Simulation summary

Compound & Space group & Case & Theory & Remark & Result \\
\hline
Al-doped rutile TiO2 with 2 Al replacing Ti and 1 O vacancy per 16 formula units & - & most stable of the configurations considered, (110) layer coherent with RuO2, sp. gr. Cm, a ≤ b (ideal rutile axes), single domain at 0 K, cell shape and volume fixed & r2SCAN+rVV10 with PBEsol's Born charges and ε∞ & this method missed its lab check; the rutile cell can't hold a distortion that may lower it; for one orientation of the dopants; the cell is polar, so this may be a frozen ferroelectric's response; undoped rutile TiO2 comes out much too soft & out-of-plane dielectric constant between fields of ±1 MV/cm 63.9; out-of-plane polarization change ΔP_⊥ under a field of 1 MV/cm applied in the stiffer sense 5.43 μC/cm²; stored energy density at an out-of-plane field of 1 MV/cm in the stiffer direction 2.69 J/cm³ \\
β-gallium oxide & No. 12 & C interstitial, spin state with total moment 0 μB for defect charge +4 and 1 μB for defect charge +3 & DD-r2SCAN & one charge is never the lowest (negative U) & ΔQ (+4/+3) 3.02 amu^½ Å; max. atomic displacement, +4/+3 0.23 Å \\
monoclinic hafnium oxide & - & Ag dopant on a Hf site, spin state with total moment 0 μB for defect charge -1 and 1 μB for defect charge -2 & HSE06 hybrid DFT & such values missed their lab check & relaxation energy in charge state -1, from the equilibrium geometry of charge state -2 1.16 eV; Huang-Rhys parameter for charge state -1, from the relaxed geometry of charge state -2 34; effective phonon frequency ħΩ for charge state -1 in the -1/-2 configuration coordinate diagram 29 meV; relaxation energy in charge state -2, from the equilibrium geometry of charge state -1 1.25 eV; Huang-Rhys parameter for charge state -2, from the relaxed geometry of charge state -1 40; effective phonon frequency ħΩ for charge state -2 in the -1/-2 configuration coordinate diagram 26 meV \\
amorphous In-Ga-Zn oxide (In:Ga:Zn = 5:1:3) & - & Zn atom (bonded to 4 O; 3.69 Å from the defect) at an O vacancy holding one H (charge +1; as H on metal; the missing O was bonded to 2 In and 2 Zn; nearest metals Zn at 1.7 Å, In at 2.5 Å, In at 2.7 Å, Zn at 2.8 Å and Ga at 3.1 Å) & r2SCAN meta-GGA & such values missed their lab check; a learned potential made the glass; includes a lasting rearrangement of the glass & nuclear quadrupole coupling constant C_Q of ⁶⁷Zn -26.5 MHz; quadrupolar asymmetry 0.28 \\
a-MoO3 vs. a-SiO2 substrate pair (the former modeling Mo native oxide with 4.1 OH/nm², the latter with 4.1 OH/nm²) & - & initial uptake of (cyclopentadienyl)trimethoxohafnium with no inhibitor, P_prec = 10 Pa & transition-state theory on rev-vdW-DF2//r2SCAN+rVV10 (no better than guessing on published processes) & this method missed its lab check on sticking probabilities; first steps on ideal surfaces, not a film's selectivity; one patch of a glass that a learned potential made; the slab has a lower form; this approach missed its lab check on selectivity; uptake on oxidised Mo is rough & decimal log of the ratio of uptake rates on oxidized Mo and on SiO2 at 150 °C 0.0; decimal log of the ratio of uptake rates on oxidized Mo and on SiO2 at 250 °C -0.5; decimal log of the ratio of uptake rates on oxidized Mo and on SiO2 at 350 °C -0.5 \\
the reaction CHC(C)C* → CCC* + CH* on Ni(111) & - & - & r2SCAN+rVV10//rev-vdW-DF2 & the same calculation in rev-vdW-DF2 missed its lab check & activation energy from the adsorbed reactant 0.35 eV \\
bare (111) face of Pt & - & one impact of a neutral 4 eV Xe atom, incidence angle 45° from the surface normal, impact parameters 0.97 and 1.34 Å to two top-layer Pt atoms, slab at 0 K, at peak force on the projectile & r2SCAN meta-GGA & not checked against measurements; one trajectory, not a mean & potential energy change ΔE_pot from the resting slab and far-off projectile 1.56 eV \\
hydrolysis of the Sn–O bond in the SnO2 cluster model Sn(OH)3-OSn(OH)3 by H2O in aqueous solution & - & microsolvated by 4 additional waters, hydrolysis in pure water & ωB97M-V/C-PCM//B3LYP-D4 & this method missed its lab check; the metal has fewer neighbors than in many solids, so may react far more easily than its film; the metal may hold too few waters; ωB97M-V's barriers on metals are below measured ones; forms with a further bridge, which can be much lower, were left out & Gibbs free energy barrier at 25 °C (largest rise from the reactants or any preceding minimum) 44.4 kJ mol⁻¹; log10(k_Eyring/s⁻¹) per bond at 25 °C in pure water 5.0 \\
amorphous In-Ga-Zn oxide (In:Ga:Zn = 2:1:1) & - & O atom (bonded to 2 In and 2 Ga; 2.95 Å from the defect) at an O vacancy (charge 0; the missing O was bonded to 2 Ga and 1 Zn; nearest metals Ga at 1.4 Å, Ga at 1.5 Å, Zn at 2.1 Å, Ga at 2.8 Å and Ga at 3.7 Å) & r2SCAN meta-GGA & such values missed their lab check; a learned potential made the glass & ¹⁷O NMR quadrupolar coupling parameter C_Q 1.41 MHz; quadrupolar asymmetry 0.38 \\
fifth transition state in the aqueous oxidation of the Si-Si bond of SiF3-SiH3 (a cluster model of silicon) by HO2⁻ & - & 3 further explicit waters, etchant at 1 mol/L, multistep oxidation; at this point: Si-O forms, Si-Si breaks, O-O breaks and H transfer & B3LYP-D4/C-PCM & - & distance between the central Si and the leaving Si 2.457 Å; abs(ν_imag) 419 cm⁻¹ \\
layer of N,N'-dimethylacetamidinate adsorbed on Ru(10-11) & - & 1.59 nm² cell, Me-amd: N,N'-dimethylacetamidinate & r2SCAN+rVV10//rev-vdW-DF2 & not checked against measurements & adlayer formation energy per adsorbate at 0.6 nm⁻², from CH4(g), NH3(g) and H2(g) 2.28 eV; adlayer formation energy per adsorbate at 1.3 nm⁻², from CH4(g), NH3(g) and H2(g) 2.39 eV; adlayer formation energy per adsorbate at 1.9 nm⁻², from CH4(g), NH3(g) and H2(g) 2.48 eV; adlayer formation energy per adsorbate at 2.5 nm⁻², from CH4(g), NH3(g) and H2(g) 2.55 eV; adlayer formation energy per adsorbate at 3.2 nm⁻², from CH4(g), NH3(g) and H2(g) 2.99 eV; adlayer formation energy per adsorbate at 3.8 nm⁻², from CH4(g), NH3(g) and H2(g) 3.23 eV \\
gas-phase reaction Zn(NHtBu)2 → Zn(NH2)(NHtBu) + Me2C=CH2 & - & - & r2SCAN-D4//PBE0-D3(BJ) & not checked against measurements & reaction enthalpy at 298 K 63.1 kJ mol⁻¹ \\
dissociation of adsorbed CH3CCHCCH2 into CH2CCHCCH2* and H* on Al-terminated θ-CuAl2(001) & - & - & rev-vdW-DF2 & this method missed its lab check & activation energy from the adsorbed reactant 1.03 eV \\
In-Ga-Zn oxide (amorphous, 3:2:1 metal atomic ratio) & - & In atom (neighbours O at 2.10, 2.16, 2.17 and 2.21 Å; H at 1.81 Å; nearest metal In at 3.26 Å; 1.81 Å from the defect) at an O vacancy holding two H (charge 0; as two H on metals; the missing O was bonded to 2 In, 1 Ga and 1 Zn; nearest metals Zn at 1.9 Å, Ga at 2.1 Å, In at 2.5 Å, In at 3.1 Å and In at 3.6 Å) & LAK on r2SCAN geometries & such values missed their lab check, which had only other elements; a learned potential made the glass & ¹¹⁵In C_Q 357 MHz; quadrupolar asymmetry 0.43 \\
ruthenium at the Σ19 (116)[1-10] symmetric tilt boundary of body-centered cubic Mo & - & area per solute atom of 0.61 nm² & RPBE & the same calculation in r2SCAN missed its lab check & segregation energy at the preferred site with respect to the substitutional position in bulk Mo (negative = exothermic) -1.06 eV \\
a-InGaZnO4 (cooling rate 270 K/ps) & - & O atom (neighbours Ga at 1.82 Å (which has 4 O), Zn at 1.95 Å (4 O), In at 2.09 Å (3 O); 2.6 Å from the defect) at an O vacancy (charge 0; the missing O was bonded to 1 In and 3 Zn; nearest metals In at 1.4 Å, Zn at 1.7 Å, Zn at 2.1 Å, Zn at 2.4 Å and Ga at 3.7 Å) & LAK ΔSCF on r2SCAN geometries & not checked against measurements; a learned potential made the glass & O 1s core-level binding energy shift relative to the O average in the defect-free film 0.34 eV \\